Calculations on YSc3 (space group Cmcm) (start: r²SCAN) with G0W0@r²SCAN yield a G0W0 electron lifetime at 2 eV of 3.1 fs, an inelastic mean free path of electrons at 2 eV from one-shot GW of 0.3 nm, a G0W0 hole lifetime at 2 eV of 1.6 fs, an inelastic scattering length of holes at 2 eV in the G0W0 approximation of 0.7 nm and an inelastic mean free path of electrons at 5 eV from one-shot GW of 0.2 nm.
Calculations on Mg2CaP2 (space group #164) with r2SCAN meta-GGA yield a magnetic moment of 0.00 μB per atom.
With r2SCAN meta-GGA, we obtain for Zr6ZnCl12 (space group #148) a formation energy per atom of -1.77 eV atom⁻¹.
Calculations on Nb2Ti2CN3 (space group #166) (spin-orbit: if heavy) with isotropic Eliashberg theory in r²SCAN yield an isotropic Eliashberg Tc of 16.3 K.
Calculations on LiTiOF3 (space group Pc) with r²SCANh yield a static dielectric constant κ of 16.6.
Calculations on TmCr6GaGe5 (space group Pm) (u: 6.2, j: 0.76, double counting: fixed, bands: r2scan, kelvin: 600) with r²SCAN+DMFT at 600 K with U = 6.2 eV, J = 0.76 eV and a fixed double counting yield a resistivity change with the assumed scattering rate scaled by 0.1 of 24 % and a paramagnetic-state electron thermal conductivity at 600 K from dynamical mean-field theory of 9.0 W/mK.
With r²SCAN+D4, we obtain for the (001) surface of orthorhombic GeS (space group Pnma) a surface energy γ of 0.33 J/m^2.
Calculations on ZrTe5 (space group Cmcm) with r²SCAN+D4 yield a density ρ of 5.87 g/cm3, a formation energy with respect to competing phases of -25 meV per atom and a total DOS at the Fermi energy of 0.02 per eV per atom. In experiments on it, the density is 6.102 g/cm³ (X-ray lattice constants).
Calculations on N2O (space group #62) with HSE06 hybrid DFT yield a theoretical VBM–CBM gap of 7.60 eV.
Calculations on TlErSe2 (space group R-3m) with r²SCAN+rVV10 yield a density ρ of 7.85 g/cm3 and a formation energy with respect to competing phases of -55 meV per atom. Experiment gives TlErSe2 (monoclinic) a density of 7.56 g/cm³ (X-ray).
With r2SCAN meta-GGA, we obtain for PbTl2 (space group #164) an atomic volume of 30.5 Å³ per atom.
With r²SCAN+U, we obtain for perovskite-type Ta2CuO6 (space group #47) a formation energy per atom of -2.67 eV atom⁻¹.